At the PBEsol level, MnO (space group R-3m) shows an E_f of -1.29 eV per atom. Experimentally, MnO (cubic, Fm-3m) has a formation enthalpy of -2 eV/atom (298 K).